{"formula": "non-crystalline Si₃N₄", "case": "reaction Si-N + NH3 → Si-NH2 + H-N of one molecule with one Si-N bond, attack on Si bonded to 4 N, cleaving one typical 1.74 Å bond to N that links 3 Si, at 109° and 130° to that bond", "xc": "PBE0-D3(BJ) on r2SCAN+rVV10 geometries", "remark": "the same calculation in r2SCAN+rVV10 missed its lab check on reaction energies; a learned potential made the glass; other bonds change too; the attacked bond doesn't fully break", "reaction energy (from the free gas and the empty glass, negative if favourable) [eV]": 1.33}
{"formula": "ligand-exchange pathway from WBr₅ + Si₂H₆ to WHBr₄ + SiH₃SiH₂Br in the gas phase", "xc": "r2SCAN-D4//ωB97X-D3(BJ)", "remark": "not checked against measurements; strong spin-orbit coupling is left out", "activation enthalpy at 298 K (from separated reactants, doublet path) [kJ/mol]": 51.8}
{"formula": "germanium dangling bond back-bonded to three germanium atoms near the interface of GeO₂ with Ge(001)", "case": "0.9 Å into the Ge from interface 1, total charge 0, reaction: Ge-H + H2O → Ge-OH + H2", "xc": "HISS", "remark": "one path at one site in one model; not checked against measurements", "energy of the initial state relative to the neutral passivated site alone and H2O in the gas [eV]": 0.02, "energy of the transition state relative to the neutral passivated site alone and H2O in the gas [eV]": 1.94}
{"formula": "the reaction NH3* → NH2* + H* on Mo(110) precovered with 10.7 O per nm²", "case": "1.12 nm² cell", "xc": "harmonic transition-state theory on rev-vdW-DF2", "remark": "this method missed its lab check on clean surfaces' barriers; the layer has a lower arrangement that the search missed; the barrier may be too high, as the path starts above the reactants' lowest state", "log10 of the forward rate constant in s⁻¹ (200 °C)": 1.1, "log10 of the forward rate constant in s⁻¹ (300 °C)": 3.1, "log10 of the forward rate constant in s⁻¹ (400 °C)": 4.4}
{"formula": "Ni(CO)4 adsorbed on Ni/Si-terminated NiSi(111)", "xc": "optB88-vdW//rev-vdW-DF2", "remark": "the same calculation in rev-vdW-DF2 missed its lab check; some starts fell apart, so it may be short-lived", "adsorption energy (negative if bound) [eV]": -1.08, "formation energy (against Ni(s), CH4(g), H2O(g) and H2(g)) [eV]": 6.69}
{"formula": "conversion of Si₂H₆* + F* to SiH₃SiH₂* + HF* on the Si termination of C49-TiSi₂(021) (cell axes a < c < b)", "xc": "RPBE//rev-vdW-DF2", "remark": "not checked against measurements", "reaction energy (each species adsorbed separately) [eV]": 0.31}
{"formula": "a-SiO₂ with a surface OH coverage of 4.1 per nm²", "case": "bis(ethylcyclopentadienyl)ruthenium adsorbed on a full inhibitor layer of trimethoxy(phenyl)silane (bound by SiPh(OMe)3 + H* → SiC8H11O2* + CH4O; 2.1 per nm²), less one molecule per cell,, cell footprint 1.45 nm²", "xc": "optB88-vdW//r2SCAN+rVV10", "remark": "not checked against measurements; one patch of a glass that a learned potential made; the reference layer relaxed to a lower form; the slab has a lower form", "molecular adsorption energy (negative if bound) [eV]": -1.27}
{"formula": "gaseous GeMe2(OMe)2", "case": "name: dimethoxydimethylgermane", "xc": "r2SCAN-D4//ωB97X-D3(BJ)", "remark": "not checked against measurements", "vertical ionization energy [eV]": 9.05, "adiabatic ionization energy [eV]": 8.77}
{"formula": "bare tetragonal SrTiO3(001), SrO-ended", "case": "etch step *OH + *OH → *O + H2O(g) (H2O forming from OH and a neighbouring OH; once the site has reacted with 2 HBr), 1.21 nm² cell", "xc": "rev-vdW-DF2//r2SCAN+rVV10", "remark": "not checked against measurements; the initial surface may have a lower form; the product is barely a minimum", "reaction energy (to the adsorbed products, before desorption) [eV]": 0.35}
{"formula": "amorphous InGaZnO_x (In/Ga/Zn molar ratio 4/1/1)", "case": "Zn atom (neighbours O at 1.92, 2.07, 2.10 and 2.22 Å; H at 1.76 Å; nearest metal In at 2.78 Å; 1.64 Å from the defect) at an O vacancy holding one H (charge -1; as H on metal; the missing O was bonded to 3 In and 1 Zn; nearest metals Zn at 1.6 Å, In at 2.1 Å, In at 2.2 Å, In at 3.6 Å and In at 3.7 Å)", "xc": "LAK ΔSCF on r2SCAN geometries", "remark": "not checked against measurements; a learned potential made the glass; it may ionize in a larger cell; metals trap two of the electrons, and in HSE06 such forms are almost never as stable as charge +1; includes a lasting rearrangement of the glass; without the cell's charged background, about 0.2 eV higher per unit of positive charge", "core-level Zn 2p binding-energy shift (relative to its element's mean in the defect-free film) [eV]": 0.53}
{"formula": "amorphous Ga₂O₃ (a-Ga₂O₃)", "case": "O atom (bonded to 3 Ga; 2.56 Å from the defect) at an O vacancy holding two H (charge 0; as two H on metals; the missing O was bonded to 3 Ga; nearest metals Ga at 1.7 Å, Ga at 1.9 Å, Ga at 2.1 Å, Ga at 2.9 Å and Ga at 3.2 Å)", "xc": "LAK on r2SCAN geometries", "remark": "such values missed their lab check; a learned potential made the glass", "quadrupole coupling C_Q of ¹⁷O [MHz]": 6.43}
{"formula": "rutile TiO₂", "case": "Al substituting for Ti, charge +1, spin 1, about Cs symmetry, nucleus: Al with 6 O at 1.87 to 1.95 Å, part of the defect, 1.95 Å from the atom with the most spin", "xc": "hybrid DFT (HSE06)", "net spin on the atom (in its Voronoi cell) [electrons]": -0.013, "net s spin on the atom (in its PAW sphere) [electrons]": -0.005, "net p spin on the atom (in its PAW sphere) [electrons]": -0.008, "net d spin on the atom (in its PAW sphere) [electrons]": -0.003}
{"formula": "isolated neutral Se–Cd atom pair", "case": "lowest state found, head-on (180° c.m. scattering), c.m. energies", "xc": "scalar-relativistic MP2", "remark": "not checked against measurements", "distance of closest approach (at 1 eV) [Å]": 1.925, "distance of closest approach (at 3 eV) [Å]": 1.812, "distance of closest approach (at 10 eV) [Å]": 1.614, "distance of closest approach (at 30 eV) [Å]": 1.387, "distance of closest approach (at 100 eV) [Å]": 1.124, "distance of closest approach (at 300 eV) [Å]": 0.898}
{"formula": "bare AlN(101̄0) surface", "case": "O atom (in C5H7O2; bonded to C, and to Al of the surface; O-C 1.41 Å, O-surface Al 1.76 Å) of reacted acetylacetone (enol) (split into C5H7O2 (on Al and N) and H (on N)), adsorbed at a surface density of 1.08 × 10¹⁴ per cm²", "xc": "HSE06 ΔSCF on r2SCAN+rVV10 geometries", "remark": "not checked against measurements; other products may be lower", "core-level O 1s binding-energy shift (relative to O bonded to C in gaseous Hacac) [eV]": -1.89}
{"formula": "self-trapped holes (a peroxide at charge +2) in amorphous In-Ga-Zn oxide (In:Ga:Zn = 3:2:1)", "case": "Fermi level at the conduction band minimum, against the perfect film", "xc": "HSE06 (relaxed in HSE06)", "remark": "a learned potential made the glass; not checked against measurements, and a related check on crystals missed", "standard deviation over sites at the top of the valence band of the formation energy (charge +2) [eV]": 0.33, "standard deviation over sites at the top of the valence band of the formation energy (charge +1) [eV]": 0.23}
{"formula": "reaction Co(CH3C(CH2)CH3)Cl* → CoCl* + CH3C(CH2)CH3* on Al/Co-terminated CoAl(110)", "xc": "harmonic transition-state theory on RPBE//rev-vdW-DF2", "remark": "the saddle has no imaginary mode on a rigid slab; the program warned about an electronic state", "log10 of the forward rate constant in s⁻¹ (200 °C)": 3.1, "log10 of the forward rate constant in s⁻¹ (300 °C)": 4.6, "log10 of the forward rate constant in s⁻¹ (400 °C)": 5.7}
{"formula": "Ba-substituted perovskite SrTiO₃ (1 Ba on Sr sites per 4 formula units)", "case": "(001) epitaxial film at a biaxial misfit strain of -1%, P4mm phase, pseudocubic axes chosen so that a ≤ b", "xc": "DFT (PBEsol)", "remark": "not checked against measurements; for one orientation of the dopants; the cell is polar, so this may be a frozen ferroelectric's response; its symmetry isn't settled; omits the quantum motion that keeps real SrTiO3 non-polar; includes local shifts around the defects", "ionic polarization from formal charges [μC/cm²]": 18.5}
{"formula": "bulk Ge (Fd-3m) containing Al_Ge defects at a site fraction of 1.85% (8.1×10²⁰ cm⁻³)", "case": "periodic dopants in the neutral charge state, undoped r2SCAN lattice vectors, spin-orbit effects omitted, bottom of the conduction band taken at L", "xc": "HSE06 on r2SCAN geometries", "remark": "not checked against measurements", "number of free holes per dopant": 1}
{"formula": "gas-phase dissociative ionization e⁻ + MgCl(OSiMe3) → MgCl + OSiMe3⁺ (rearranged) + 2 e⁻", "xc": "B2GP-PLYP-D3(BJ)//ωB97X-D3(BJ)", "remark": "not checked against measurements", "thermochemical threshold energy at 0 K [eV]": 10.88}
{"formula": "polar orthorhombic (Pca21) Hf0.5Zr0.5O2 with La on 12.5% of the cation sites, Si on 6.25% of the cation sites and compensating vacancies on 3.12% of the O sites", "case": "stress-free, one quasi-random Hf13Zr13La4Si2O62 cell", "xc": "r2SCAN+rVV10", "mean Bader charge of La [e]": 2.17, "mean Bader charge of Hf [e]": 2.71, "mean Bader charge of Zr [e]": 2.68, "mean Bader charge of Si [e]": 3.31, "mean Bader charge of O [e]": -1.38}
{"formula": "Si-I", "case": "B interstitial defect, charge state +1", "xc": "DFT (r2SCAN)", "remark": "such values missed their lab check; one k-point can split like atoms by about 0.3 eV; the frozen core may make Si's shifts 10 to 20% too large", "initial-state Si 2p binding-energy shift from the perfect crystal (one atom 1.0 Å from the defect's centre) [eV]": 1.40, "initial-state Si 2p binding-energy shift from the perfect crystal (mean over 3 atoms 2.2 Å from the defect's centre) [eV]": 0.91, "initial-state Si 2p binding-energy shift from the perfect crystal (one atom 3.1 Å from the defect's centre, the lower in value of 2 sorts there) [eV]": 0.53, "initial-state Si 2p binding-energy shift from the perfect crystal (mean over 3 atoms 3.1 Å from the defect's centre, the higher in value of 2 sorts there) [eV]": 0.70, "initial-state Si 2p binding-energy shift from the perfect crystal (mean over 3 atoms 3.7 Å from the defect's centre) [eV]": 0.46, "initial-state Si 2p binding-energy shift from the perfect crystal (one atom 4.0 Å from the defect's centre) [eV]": 0.35}
{"formula": "underdense amorphous InGaZnO₄ of density 5.53 g/cm³", "case": "In atom (neighbours O at 2.10, 2.13, 2.14 and 2.19 Å; H at 1.83 Å; nearest metal Zn at 2.99 Å; 1.83 Å from the defect) at an O vacancy holding two H (charge +2; as one H on metal and a hydroxyl; the missing O was bonded to 2 In and 2 Zn; nearest metals In at 1.9 Å, In at 2.1 Å, Zn at 2.4 Å, Zn at 3.1 Å and Ga at 3.6 Å)", "xc": "HSE06 on r2SCAN geometries", "remark": "such values missed their lab check, which had only other elements; a learned potential made the glass", "quadrupole coupling C_Q of ¹¹⁵In [MHz]": 112, "field-gradient asymmetry η": 0.80}
{"formula": "w-GaN:Sc with Sc at 25% of cation sites", "case": "stress-free, Ga₃₆Sc₁₂N₄₈ SQS supercell, one configuration, monodomain", "xc": "r2SCAN+rVV10", "clamped-ion piezoelectric constant e33 [C/m²]": -0.88, "internal-strain part of the piezoelectric constant e33 [C/m²]": 2.40, "clamped-ion elastic constant C33 [GPa]": 383}
{"formula": "zinc-blende ZnSe", "sg": "F-43m", "case": "Mg on Zn's site, neutral, 1e20 defects/cm³, 300 K, relaxation-time approximation", "xc": "PBEsol (partly with r2SCAN force constants) + T-matrix and Boltzmann transport", "remark": "the same calculation in r2SCAN missed its lab check", "phonon frequency (below which 50% of the heat is carried) [THz]": 1.2, "phonon mean free path (below which 50% of the heat is carried) [nm]": 180}
{"formula": "PO on Si-terminated NiSi₂(111)", "xc": "rev-vdW-DF2", "net Bader charge on the adsorbate [e]": -1.07, "work function change on adsorption (one adsorbate per 1.15 nm²) [eV]": 0.15, "highest harmonic wavenumber of the adsorbate [cm-1]": 643}
{"formula": "w-AlN:B with B at 8.33% of cation sites", "case": "(0001)-oriented film at -3% biaxial strain, single Al₄₄B₄N₄₈ special quasirandom structure", "xc": "DFT (LDA)", "remark": "the same calculation in r2SCAN+rVV10 missed its lab check", "optical permittivity perpendicular to c": 4.46, "optical permittivity along c": 4.77}
{"formula": "6.25 cat.% Sn-doped tetragonal Hf₀.₅Zr₀.₅O₂ (P42/nmc) with 1.56% uncompensated O vacancies per O site", "case": "zero stress, one Hf₁₅Zr₁₅Sn₂O₆₃ special quasirandom structure (SQS)", "xc": "DFT (PBEsol)", "remark": "the same calculation in r2SCAN+rVV10 missed its lab check", "mean static permittivity (at fixed strain)": 55.7, "lowest principal static permittivity (at fixed strain)": 20.3, "middle principal static permittivity (at fixed strain)": 59.5, "highest principal static permittivity (at fixed strain)": 87.2}
{"formula": "amorphous In-Ga-Zn oxide (In:Ga:Zn = 2:1:1)", "case": "O atom (bonded to 1 In and 2 Ga at 1.86 to 2.19 Å) (the lower in coupling of 2 such), defect-free, quenched sample 6", "xc": "DFT (r2SCAN)", "remark": "such values missed their lab check; a learned potential made the glass", "quadrupole coupling C_Q of ¹⁷O [MHz]": 3.90, "field-gradient asymmetry η": 0.47}
{"formula": "wurtzite ZnO", "case": "oxygen divacancy (V_O–V_O), charge state +1, total spin 1/2, approximate point group C1", "xc": "r2SCAN on HSE06 geometries", "remark": "this charge is never the stable one", "net spin on all the O atoms [electrons]": 0.34, "net spin on all the Zn atoms [electrons]": 0.66}
{"formula": "amorphous InGaZnO_x (In/Ga/Zn molar ratio 1/3/2)", "case": "O atom (bonded to 1 In, 1 Ga and 2 Zn at 1.87 to 2.54 Å), no defects, quench #4", "xc": "LAK on r2SCAN geometries", "remark": "such values missed their lab check; a learned potential made the glass", "quadrupole coupling C_Q of ¹⁷O [MHz]": -3.70}
{"formula": "Ce:ZrO₂ in the antipolar Pbca phase, 6.25 cation% Ce", "case": "in-plane lattice fixed to the polar phase's (111) plane at +2% biaxial strain, most stable orientation of this phase, one Zr₃₀Ce₂O₆₄ special quasirandom structure", "xc": "HSE06 on r2SCAN+rVV10 geometries", "remark": "not checked against measurements", "calculated band gap (counting any defect levels) [eV]": 3.89}
{"formula": "a-Al₂O₃ with a surface OH coverage of 7.2 per nm²", "case": "reaction O-H* + Ru(C6H6)(chd) → O-Ru(C6H6)(chd·H)* (Ru(C6H6)(chd) = (benzene)(1,3-cyclohexadiene)ruthenium), at a gas pressure of 10 Pa, in a 1.11 nm² simulation cell", "xc": "transition-state theory on optB88-vdW//r2SCAN+rVV10", "remark": "r2SCAN+rVV10 missed its lab check on sticking probabilities; a lower path may exist; includes a surface proton's move; one patch of a glass that a learned potential made; other bonds change too; the slab has a lower form", "Arrhenius activation energy of the reaction from the adsorbed state (250 °C) [eV]": 0.84, "log10 of the rate constant of the reaction from the adsorbed state in s⁻¹ (250 °C)": 3.1, "log10 of the forward rate per site in s⁻¹, ignoring the reverse reaction (250 °C)": -0.7}